- BN in F-43m, Si on B's site next to a vacancy of N, charge -1, spin 1/2, about C1 symmetry, nucleus: N with 4 B at 1.55 to 1.58 Å, 1.55 Å from the atom with the most spin: r2SCAN on HSE06 geometries net spin on the atom (in its Voronoi cell) 0.036 electrons
- heterobilayer with ZrS₂ on top of polar CuGaP₂Se₆, (√3×√3)R30° on (1×1) supercells, strain on the polar layer, polarization reversed from away from ZrS₂ to toward ZrS₂: r2SCAN+rVV10 (remark: not checked against measurements) change in energy -1.19 meV/Å², change in the electrostatic potential step (vacuum above minus below) 0.668 V, change in the valence band offset (ZrS2's edge minus the polar layer's) -0.296 eV, change in the conduction band offset (ZrS2's edge minus the polar layer's) -0.332 eV, change in the mean electrostatic potential at ZrS2's atoms relative to the polar layer's 0.320 V
- aqueous reaction of water with the AlN model cluster AlCl₂(H₂O)-NHAl(OH)₂(H₂O) that breaks the Al–N bond, neat H₂O, hydrolytic route, 3 added explicit H₂O: PBE0-D3(BJ)/SMD//B3LYP-D4 (remark: this method missed its lab check; includes the metal's uptake of water; the metal may hold too few waters; forms with a further bridge, which can be much lower, were left out) Gibbs energy of the reactant complex relative to the separated reactants (25 °C) -16.2 kJ/mol, Gibbs energy of the transition state relative to the separated reactants (Al-N breaks and H transfer, 25 °C) 45.2 kJ/mol, Gibbs energy of the product complex relative to the separated reactants (25 °C) -64.7 kJ/mol
- gas-phase dissociative electron attachment e⁻ + MgCp(SiMe3) → Mg(SiMe3)⁻ + Cp: ωB97M-V//ωB97X-D3(BJ) (remark: not checked against measurements) thermochemical threshold energy at 0 K 2.71 eV
- bare NiSi (010) substrate (Pnma axes, b < a, c), intact adsorbed Ta(NtBu)(NEt2)3, coverage = 0.44/nm2: r2SCAN on r2SCAN+rVV10 geometries (remark: the thin slab distorts; the surface is metastable, as it has a lower form) work function with the adsorbate 3.58 eV
- reaction Ru(PhEt)(chd)* → Ru(PhEt)* + chd* on Ru(0001) precovered with 7.5 O per nm², 1.59 nm² cell, PhEt: ethylbenzene, chd: 1,3-cyclohexadiene: rev-vdW-DF2 (remark: this method missed its lab check on clean surfaces' barriers; the path may rise further; any barrier to entering the layer is left out; only an estimate, as no saddle converged) energy of the transition state relative to the gas-phase reactant -0.24 eV
- beta-Ga₂O₃, lithium–nitrogen defect pair (LiGa–NO), charge +3, at a 4-fold site of Ga and a 3-fold site of O, C1 symmetry, local vibrational mode: the highest of 3, mainly a stretch of O-N: r²SCAN share of the mode's kinetic energy (on the defect's N) 0.57, share of the mode's kinetic energy (on an O 1.23 Å from the defect's N) 0.41
- Nb₄N₃ in No. 139, calcium substituting for niobium (CaNb), lowest-energy inequivalent site: r²SCAN (remark: not checked against measurements) solution energy (against bulk Ca and bulk Nb) 0.32 eV
- perovskite-type BaTiO₃/BaSnO₃ superlattice with (110) interfaces, 3 and 1 cation planes in turn, stress-free, space group Pmm2: GGA-PBEsol (remark: not checked against measurements) calculated band gap 2.3 eV
- *SiFI → *SiI + *F on Mo₅Si₃(110) (Si-terminated): rev-vdW-DF2 F-Si distance in the transition state (breaking bond) 2.36 Å, magnitude of the transition state's imaginary frequency (rigid slab) 86 cm-1, net Bader charge on the adsorbate in the transition state -0.78 e, zero-point correction to the forward barrier -0.02 eV
- vitreous As₂Se₃, reaction Se-Se + HCl → Se-Cl + H-Se of one molecule with one Se-Se bond, at one 2.33 Å bond picked as typical, with the attacked Se bonded to 1 Se and 1 As, and the leaving Se to 1 Se and 1 As at an angle of 108° to the bond, at the transition state: r2SCAN+rVV10 (remark: a learned potential made the glass; the highest of 2 saddles; a higher saddle may lie on the way) Bader charge of the attacked Se -0.13 e, Bader charge of the leaving Se 0.18 e, Bader charge of the molecule's Cl -0.67 e, Bader charge of the transferred H 0.03 e
- a-SiO₂ with 4.1 F/nm², etch step (*O)SiF3 + Cl2(g) → *OCl + SiClF3(g) (Cl2 breaking the last Si-O back bond; once the site has reacted with 1 HF), starting geometry around one Si atom: Si-F bonds of 1.56, 1.56 and 1.57 Å, Si-O bond of 1.60 Å, in a cell of 1.45 nm²: HSE06-D3(BJ)//r2SCAN+rVV10 with a ωB97M-V cluster correction (remark: not checked against measurements; one patch of a glass that a learned potential made; one site of one small amorphous model; the surface is metastable, as it has a lower form) adsorption energy before reaction (negative if bound) -0.21 eV, reaction energy (from the separated reactants to the separated products) 1.46 eV, reaction energy (from the separated reactants to the adsorbed products, before desorption) 1.09 eV, desorption energy of the gaseous product 0.37 eV
- one Cr atom on defective free-standing monolayer 1H-MoS₂ (a single V_S in the upper face) under 4% biaxial tension, transition state for permeation through the layer: r2SCAN+rVV10 (remark: the top is a crossing of two electronic states) height above the sheet's mid-plane -0.62 Å, Bader charge of Cr 0.81 e, Hirshfeld moment of Cr 2.03 μB, net spin moment 0.0 μB, shortest Cr-S distance 2.19 Å, shortest Cr-Mo distance 2.28 Å
- the aqueous oxidation of the Si-Si bond of Si(BH3⁻)(SiH3)(OH)-SiH3 (a cluster model of silicon with boron) by H2O2, 3 further explicit waters, etchant at 1 mol/L, a second alternative to the lowest path found, multistep oxidation: LC-ωPBE-D3(BJ)/SMD//B3LYP-D4 (remark: this method missed its lab check; rough, as a constrained structure stands in for a saddle) Gibbs energy barrier at 25 °C (largest rise from the reactants or any minimum reached first) 154.5 kJ/mol
- amorphous GeS2, reaction S-S + CH3OH → S-OCH3 + H-S of one molecule with one S-S bond, at one 2.06 Å bond picked for a low product, with the attacked S bonded to 1 S and 1 Ge, and the leaving S to 1 S and 1 Ge at an angle of 95° to the bond: PBE0-D3(BJ) on r2SCAN+rVV10 geometries (remark: not checked against measurements; a learned potential made the glass) energy of the molecule beside the bond before it reacts (relative to the free gas and the empty glass) -0.42 eV
- m-HfO₂, titanium–oxygen defect pair (Ti_{Hf}–Oᵢ), charge +1, spin 1/2, about C1 symmetry, nucleus: O with 3 Hf at 2.06 to 2.12 Å and 1 O at 2.22 Å, 2.22 Å from the atom with the most spin: HSE06 isotropic ¹⁷O hyperfine coupling a -28.5 MHz, axial ¹⁷O hyperfine coupling b (A∥ = a + 2b) -27.2 MHz, quadrupole coupling eQVzz/h of ¹⁷O -1.53 MHz, field-gradient asymmetry η 0.56, net spin on the atom (in its Voronoi cell) 0.158 electrons, net s spin on the atom (in its PAW sphere) 0.005 electrons
- 4H-SiC, phosphorus–fluorine defect pair (P_{Si}–Fᵢ), 4H polytype, charge +1, spin 1/2, on the quasi-cubic site of Si, about C1 symmetry, nucleus: Si with 4 C at 1.83 to 1.88 Å, 1.83 Å from the atom with the most spin: DD-PBE0 on HSE06 geometries (remark: this charge is never the stable one; the isotropic part lacks core polarization) isotropic ²⁹Si hyperfine coupling a 29.2 MHz, axial ²⁹Si hyperfine coupling b (A∥ = a + 2b) 0.57 MHz
- the reaction Si3H8* → SiH3SiHSiH3* + H* on Si-terminated IrSi(011) (axes b < a < c) precovered with 4.4 PF3 per nm², 1.57 nm² cell: RPBE//rev-vdW-DF2 (remark: it binds differently on the clean surface; the clean surface's value is doubtful) energy of the transition state less that on the clean surface, both relative to the gas 2.24 eV
- wurtzite GaN doped with 33.3% Gd on the cation sites, (0001) layer under equibiaxial strain of 0%, one Ga₃₂Gd₁₆N₄₈ special quasi-random cell, domain-wall-free polarity inversion through the h-BN-like layered structure: r2SCAN+rVV10 (remark: this method missed its lab check; real films switch at far lower fields) intrinsic coercive field from the path's steepest slope (forward) 30.4 MV/cm, intrinsic coercive field from the path's steepest slope (backward) 30.8 MV/cm
- β-Si3N4(10-10) with 4.5 NH2 and 4.5 NH per nm², after adsorbing 6.0 HCl per nm², reaction HCl(g) → HCl(surface, split or whole), 1.32 nm² cell: rev-vdW-DF2//r2SCAN+rVV10 (remark: not checked against measurements) mean reaction energy (from zero up to this coverage) -1.08 eV, mean reaction energy (from 4.5 per nm² up to this coverage) -0.80 eV
- gaseous PH2Et, name: ethylphosphine: binary-encounter-Bethe (BEB) theory on G0W0 levels//ωB97X-D3(BJ) (remark: not checked against measurements) total electron-impact ionization cross section at 70 eV 10.6 Å², total electron-impact ionization cross section at 100 eV 10.1 Å², total electron-impact ionization cross section at 200 eV 7.71 Å², total electron-impact ionization cross section at 500 eV 4.38 Å², total electron-impact ionization cross section at 1000 eV 2.62 Å²
- NbP in No. 109, structure type NbAs, tensile axis ∥ [001], other σ_ij = 0: r²SCAN transverse strain (along [100], at 1% tensile strain) -0.2 %, transverse strain (along [100], at 2.5% tensile strain) -0.6 %, transverse strain (along [100], at 5% tensile strain) -1.2 %, transverse strain (along [100], at 7.5% tensile strain) -1.8 %, transverse strain (along [100], at 10% tensile strain) -2.4 %, transverse strain (along [100], at 12.5% tensile strain) -2.9 %
- pristine GaAs(110) surface, reaction AlMe3 → AlMe2* + Me* (dissociative adsorption), 1.35 nm² surface cell: rev-vdW-DF2//r2SCAN+rVV10 (remark: not checked against measurements) adsorption energy before reaction (negative if bound) -0.95 eV, reaction energy (from the separated reactants to the product) -1.05 eV, reaction energy (from the separated reactants to the product, at the best site found) -1.13 eV
- amorphous phase of In-Ga-Zn-O with 2:1:3 cation stoichiometry, O atom (bonded to 2 In, 1 Ga and 1 Zn; to 1 In, 1 Ga and 1 Zn without the defect; 2.76 Å from the defect) at an O vacancy (charge +2; the missing O was bonded to 3 In and 1 Zn; nearest metals In at 2.3 Å, In at 2.3 Å, In at 2.4 Å, Zn at 2.8 Å and Zn at 3.3 Å): LAK on r2SCAN geometries (remark: such values missed their lab check; a learned potential made the glass) quadrupole coupling C_Q of ¹⁷O 3.62 MHz